DFT results

LAK predicts that Ca6Bi3Br2Cl [P31m] has a calculated Eg of 1.23 eV.
rSCAN predicts that PdPtNi2O4 [C2/m] (+2.4% biaxial strain parallel to (100)) has a D(E) averaged from about 0.2 eV below to about 0.2 eV above EF of 0.678 states/eV per atom.
DFT-PBEsol predicts that Mg2PdZn [P4/mmm] (+0.5% [001] uniaxial strain) has a unit cell dimension a of 3.204 Å, a c of 6.366 Å, a crystal density of 5.601 g/cc, an average nearest-neighbor distance of 2.745 Å, a shortest center-to-vertex distance in the Pd coordination polyhedron of 2.720 Å and a d_max from Pd to its first coordination shell of 2.720 Å.
PET-OMat-S (machine-learned potential) gives TiSiC2 [P3m1] a wavenumber of the lowest-lying optical phonon at the Brillouin zone centre (negative if imaginary) of 66.03 1/cm.